Crystal	Case	Theory	Remark	Result
low-density a-InGaZnO4 model with ρ = 5.24 g·cm⁻³	O atom (bonded to 2 In, 1 Ga and 1 Zn; 3.17 Å from the defect) (the higher in shift of 2 such) at an O vacancy (charge +2; the missing O was bonded to 2 Ga and 1 Zn; nearest metals Zn at 2.3 Å, Ga at 2.5 Å, Ga at 2.7 Å, In at 3.3 Å and Ga at 3.8 Å)	r2SCAN	not checked against measurements; a learned potential made the glass; includes a lasting rearrangement of the glass; without the cell's charged background, about 0.2 eV higher per unit of positive charge; with the core hole its sign may differ	initial-state O 1s binding energy relative to the average for oxygen in the defect-free film 0.51 eV; initial-state O 1s core-level binding energy shift relative to the same atom in the defect-free structure -0.08 eV
rock salt Al0.83Sc0.17N with Gd on 2.08% of the cation sites	stress-free, one quasi-random Al39Sc8GdN48 cell	LDA	not checked against measurements	a-axis lattice constant 4.125 Å